DFT results

According to rev-vdW-DF2, an atomically thin sheet of PtTe$_2$ (platinum ditelluride) (P6$_3$mc, no. 186) (number of layers: 4) has a near-Fermi-level density of states (DOS, window half-width ≈ 0.2 eV) of 0.317 states/eV per atom.
According to r2SCAN+SOC, Hf$_3$Ru$_2$Ir (P4/mmm, no. 123) has a near-Fermi-level density of states (DOS, window half-width ≈ 0.2 eV) of 0.444 states/eV per atom.
According to HSE06, the (001) face of IrRh$_2$ (I4$_1$/amd, no. 141) (22.8-Å-thick slab) has a near-Fermi-level density of states (DOS, window half-width ≈ 0.2 eV) of 0.966 states/eV per atom.
According to r²SCAN, the (010) face of Ca$_6$AgGa$_5$ (Cmmm, no. 65) (15.3-Å-thick slab) (remark: doubtful) has a near-Fermi-level density of states (DOS, window half-width ≈ 0.2 eV) of 0.468 states/eV per atom.
At the LDA level, a (100)-oriented film of Tc$_2$P$_3$ (thickness ~10 Å, Sb replacing the outermost P atoms) shows a near-Fermi-level density of states (DOS, window half-width ≈ 0.2 eV) of 0.538 states/eV per atom.
According to PBEsol, the (101) face of VMo$_4$Si$_3$ (I4/mcm, no. 140) (4.3-Å-thick slab) has a near-Fermi-level density of states (DOS, window half-width ≈ 0.2 eV) of 0.678 states/eV per atom.
At the PBEsol level, the (10-10) surface of RhSn (P63/mmc) (10.1 Å film) (remark: doubtful) shows a near-Fermi-level density of states (DOS, window half-width ≈ 0.2 eV) of 0.314 states/eV per atom.
At the MGGAC level, the (100) surface of BaScSi (P4/nmm) (11.9 Å film) shows a near-Fermi-level density of states (DOS, window half-width ≈ 0.2 eV) of 0.994 states/eV per atom.
According to vdW-DF2, the (001) surface of CaPdIn2 (Cmcm) (11.6 Å film) has a near-Fermi-level density of states (DOS, window half-width ≈ 0.2 eV) of 0.571 states/eV per atom.
According to HSE03, the (10$\bar{1}$1) face of TaPd$_3$ (P6$_3$/mmc, no. 194) (13.2-Å-thick slab) has a near-Fermi-level density of states (DOS, window half-width ≈ 0.2 eV) of 0.396 states/eV per atom.
According to r²SCAN, the (100) face of HfZrCN (I$\bar{4}$m2, no. 119) (6.9-Å-thick slab) (remark: doubtful) has a near-Fermi-level density of states (DOS, window half-width ≈ 0.2 eV) of 0.265 states/eV per atom.
According to HSE06, the (111) surface of Y6Al2C (Fm-3m) (5.5 Å film) has a near-Fermi-level density of states (DOS, window half-width ≈ 0.2 eV) of 1.057 states/eV per atom.
At the vdW-DF2 level, the (101) face of Ba$_2$RhPdGa (P4/nmm, no. 129) (8.5-Å-thick slab) shows a near-Fermi-level density of states (DOS, window half-width ≈ 0.2 eV) of 0.610 states/eV per atom.
At the HSE06 level, the (101) face of Au$_5$Ag$_4$Ge (P4/mmm, no. 123) (11.4-Å-thick slab) shows a near-Fermi-level density of states (DOS, window half-width ≈ 0.2 eV) of 0.269 states/eV per atom.
According to BEEF-vdW, the (11$\bar{2}$0) face of La$_2$PTe (R3m, no. 160) (12.7-Å-thick slab) has a near-Fermi-level density of states (DOS, window half-width ≈ 0.2 eV) of 0.618 states/eV per atom.
At the r2SCAN+SOC level, the (11$\bar{2}$0) face of BaRh$_2$Zn (R$\bar{3}$m, no. 166) (11.1-Å-thick slab) shows a near-Fermi-level density of states (DOS, window half-width ≈ 0.2 eV) of 0.844 states/eV per atom.
At the vdW-DF2 level, the (101) surface of Y3AgZn2 (P4/mmm) (10.1 Å film) shows a near-Fermi-level density of states (DOS, window half-width ≈ 0.2 eV) of 1.089 states/eV per atom.
According to HSEsol, the (11$\bar{2}$0) face of TaFeGe (P6$_3$mc, no. 186) (8.1-Å-thick slab) has a near-Fermi-level density of states (DOS, window half-width ≈ 0.2 eV) of 0.307 states/eV per atom, a spin polarization near the Fermi level of -37.37 % and a largest atomic spin magnetic moment of 3.210 Bohr magnetons.
According to r²SCAN, the (100) face of SrNiSi$_3$ (I4mm, no. 107) (6.2-Å-thick slab) (remark: doubtful) has a near-Fermi-level density of states (DOS, window half-width ≈ 0.2 eV) of 0.541 states/eV per atom.
At the LDA level, an atomically thin sheet of Pd$_5$BiSe$_2$ (I4/mmm, no. 139) (number of layers: 2) (remark: doubtful) shows a near-Fermi-level density of states (DOS, window half-width ≈ 0.2 eV) of 0.594 states/eV per atom.
According to HISS, HfTaCN (R$\bar{3}$m, no. 166) has a near-Fermi-level density of states (DOS, window half-width ≈ 0.2 eV) of 0.231 states/eV per atom.
According to r2SCAN+D3(BJ), the (001) face of Ti$_4$Nb$_3$ (I4/mmm, no. 139) (11.1-Å-thick slab) has a near-Fermi-level density of states (DOS, window half-width ≈ 0.2 eV) of 1.581 states/eV per atom.
At the r²SCAN level, the (100) face of Lu$_2$Au$_2$In (P4/mbm, no. 127) (7.7-Å-thick slab) (remark: doubtful) shows a near-Fermi-level density of states (DOS, window half-width ≈ 0.2 eV) of 0.623 states/eV per atom.
According to r²SCAN, the (100) surface of NbW2Mo4 (Fmmm) (4.7 Å film) has a near-Fermi-level density of states (DOS, window half-width ≈ 0.2 eV) of 0.895 states/eV per atom.
At the vdW-DF-cx level, the (11$\bar{2}$0) face of TiNbMo$_2$N$_4$ (P$\bar{6}$m2, no. 187) (5.7-Å-thick slab) shows a near-Fermi-level density of states (DOS, window half-width ≈ 0.2 eV) of 0.644 states/eV per atom.
At the HSEsol level, the (110) face of Sc$_2$NiAl (P4/mmm, no. 123) (11.3-Å-thick slab) shows a near-Fermi-level density of states (DOS, window half-width ≈ 0.2 eV) of 0.603 states/eV per atom.
According to r2SCAN+SOC, MgHf$_2$Ir$_3$ (P4/mmm, no. 123) (remark: doubtful) has a near-Fermi-level density of states (DOS, window half-width ≈ 0.2 eV) of 0.388 states/eV per atom.
At the HSE12s level, the (11$\bar{2}$0) face of Nb$_4$CuGaC$_2$ (P$\bar{6}$m2, no. 187) (6.2-Å-thick slab) shows a near-Fermi-level density of states (DOS, window half-width ≈ 0.2 eV) of 0.475 states/eV per atom.
According to PBEsol, TaRuCoGa (F$\bar{4}$3m, no. 216) has a near-Fermi-level density of states (DOS, window half-width ≈ 0.2 eV) of 0.520 states/eV per atom, a mean magnitude of the group velocity on the Fermi surface of 2.725 10⁵ m/s, a spin polarization near the Fermi level of 56.23 %, a Hill-averaged shear modulus G$_H$ of 71.75 GPa, a Young's modulus E in the Hill approximation of 195.7 GPa and an elastic constant C$_{11}$ of 287.6 GPa.
At the r2SCAN+D3(BJ) level, TiCuAl$_2$ (R$\bar{3}$m, no. 166) shows a near-Fermi-level density of states (DOS, window half-width ≈ 0.2 eV) of 0.740 states/eV per atom.
At the rMS-RPBEl level, the (001) face of ZrNiSi (I4/mmm, no. 139) (19.4-Å-thick slab) shows a near-Fermi-level density of states (DOS, window half-width ≈ 0.2 eV) of 0.677 states/eV per atom.
At the GAM level, BaNiGa3 (I4mm) shows a near-Fermi-level density of states (DOS, window half-width ≈ 0.2 eV) of 0.662 states/eV per atom.